First-principles data

According to HLE17, the (11-20) surface of K2CuCoH6 (#164) (thickness t = 5.6 Å) has an EA of 2.0 eV.

According to DFT-r2SCAN, the (110) surface of AlN (P42/mnm) (9.4 Å film) has an EA of 3.1 eV. When AlN (wurtzite, P63mc) is measured, the electron affinity is 1.9 eV (298 K).

According to r2SCAN+SOC, the (11-20) surface of CdInSbS (#160) (thickness t = 8.8 Å) has an EA of 3.8 eV.

At the DFT-PBEsol level, the (11-20) surface of RbSnInCl6 (#149) (thickness t = 14.1 Å) shows an EA of 3.7 eV.

According to DFT (LDA), the (110) surface of Sn5SSe4 (#139) (thickness t = 11.8 Å) has an EA of 3.8 eV.

At the vdW-DF-C09 level, an atomically thin sheet of PH4I (#129) (2 ML) shows an EA of 3.1 eV.

At the DFT-PBEsol level, the (110) surface of ScNbO4 (C2/c) (9.0 Å film) shows an EA of 3.0 eV.

At the HSEsol level, a film with its surfaces parallel to the (110) planes of CdSnSb2 (≈14 Å thick, Sb → As substitution at the outermost Sb sites) shows an EA of 4.3 eV.

According to r2SCAN+D3(BJ)-ATM, the (100) surface of K2CdGeO4 (#82) (thickness t = 5.9 Å) has an EA of 1.8 eV.

According to vdW-DF2, the (100) surface of CuIrS2 (#11) (thickness t = 11.8 Å) has an EA of 4.8 eV.

At the r2SCAN-L level, the (001) surface of Ra2GeO4 (#139) (thickness t = 13.3 Å) shows an EA of 0.7 eV.

At the DFT-PBEsol level, the (11-20) surface of Pb4CdSTe4 (#166) (thickness t = 8.8 Å) shows an EA of 3.9 eV.

According to r2SCAN+rVV10, the (010) surface of La2NiPtO6 (#14) (thickness t = 5.7 Å) has an EA of 5.2 eV.

At the DFT-r2SCAN level, the (100) surface of K2NaI3 (#71) (thickness t = 4.8 Å) shows an EA of 1.5 eV.

According to WC, an atomically thin sheet of Hf2SnS4Se2 (#8) (1 monolayer) (remark: doubtful) has an EA of 5.4 eV.

According to HSE06+D3, an atomically thin sheet of CdI2 (cadmium(II) iodide) (#166) (1 monolayer) has an EA of 3.5 eV.

According to DFT-HSE06, the (100) surface of AmOCl (americium(III) oxychloride) (#129) (thickness t = 9.9 Å) (remark: doubtful) has an EA of 3.1 eV.

At the DFT-PBEsol level, the (100) surface of InAl2AsSb2 (#44) (thickness t = 10.8 Å) shows an EA of 4.3 eV.

According to DFT-PBEsol, the (101) surface of tetragonal thallium monosulfide (#140) (thickness t = 10.2 Å) has an EA of 3.8 eV.

According to DFT-PBEsol, the (010) surface of Cs2SrSn2Se4 (#12) (thickness t = 8.5 Å) (remark: doubtful: the cells may differ in a second way, such as a distortion that only some of them made, so their differences needn't come from the stated change) has an EA of 2.9 eV.

At the DFT-r2SCAN level, the (010) surface of VAlO3 (#11) (thickness t = 12.2 Å) (remark: not the ground state) shows an EA of 3.6 eV.

According to r2SCAN+rVV10, the (101) surface of Cu2CoBr4 (#121) (thickness t = 14.8 Å) has an EA of 4.7 eV.

According to PBEsol+D3(BJ), the (100) surface of CaHOF (#31) (thickness t = 10.6 Å) has an EA of 1.5 eV.

At the DFT-r2SCAN level, the (010) surface of In2PAs (#26) (thickness t = 14.6 Å) shows an EA of 4.2 eV.

According to HISS, the (100) surface of MgCu2GeSe4 (#121) (thickness t = 5.7 Å) has an EA of 3.3 eV.

According to DFT-r2SCAN, the (100) surface of Hg2Zn3S5 (#44) (thickness t = 3.9 Å) has an EA of 3.8 eV.

At the r2SCAN+rVV10 level, a sheet of TiMo2S6 (Cm) (1 layer) shows an EA of 6.1 eV.

According to DFT-PBEsol, the (010) surface of La4N2O3 (#12) (thickness t = 3.7 Å) has an EA of 1.5 eV.

At the DFT-HSE06 level, an atomically thin sheet of CoTeMoO6 (#18) (2 ML) (remark: not the ground state) shows an EA of 4.6 eV.

According to r2SCAN+D3(BJ), the (001) surface of SrSnF6 (#225) (thickness t = 17.5 Å) has an EA of 3.4 eV.

At the DFT-HSE06 level, the (110) surface of Al2CS (#122) (thickness t = 8.9 Å) shows an EA of 3.7 eV.

According to DFT (LDA), the (11-20) surface of SrCa2Te3 (#164) (thickness t = 13.6 Å) has an EA of 2.6 eV.